Simulation summary

Formula & System & Theory & Remark & Molecular ΔE_ads (negative for binding) [eV] \\
\hline
bare TiC(100) slab & HfCl4 adsorbed, cell footprint 1.21 nm² & r²SCAN+rVV10 & not checked against measurements & -2.83 \\
amorphous SiO2 with 4.1×10¹⁴ OH/cm² & MoO2Cl2 adsorbed on a full inhibitor layer of (3-aminopropyl)triethoxysilane (bound by APTES + H* → SiC7H18NO2* + C2H6O; 1.4 per nm²), less one molecule per cell,, cell footprint 1.45 nm² & optB88-vdW//r²SCAN+rVV10 & not checked against measurements; one patch of a glass that a learned potential made; the slab has a lower form & -1.22 \\
a-Si3N4 surface bearing 4.3 NH2 groups and 4.3 NH groups per nm² & Mo(CO)6 adsorbed on a full inhibitor layer of trichloro(propyl)silane (bound by Si(nPr)Cl3 + H* → SiC3H7Cl2* + HCl; 2.6 per nm²), cell footprint 1.16 nm² & rev-vdW-DF2//r²SCAN+rVV10 & not checked against measurements; one patch of a glass that a learned potential made; the slab has a lower form & -0.53 \\
hydroxyl-covered hexagonal La2O3(0001) (OH coverage 10.0 nm⁻²) & aniline adsorbed, cell footprint 1.20 nm² & rev-vdW-DF2//r²SCAN+rVV10 & not checked against measurements; includes a rearrangement of the surface; the slab has a lower form; the surface has many forms, and lower ones may exist & -0.91 \\